DFT results

| Compound | Space group | Case | Theory | Remark | b(¹⁸³W) (hyperfine tensor with A∥ = a + 2b) [MHz] |
|---|---|---|---|---|---|
| monoclinic hafnium(IV) oxide | P2_1/c | W_{Hf}–O_{i} pair, charge +1, spin 1/2, about C1 symmetry, nucleus: W with 7 O at 1.87 to 2.29 Å, part of the defect, 3.72 Å from the atom with the most spin | DD-PBE0 on HSE06 geometries | transition-metal guests' couplings missed their lab check; this charge is never the stable one; the isotropic part lacks core polarization | -0.11 |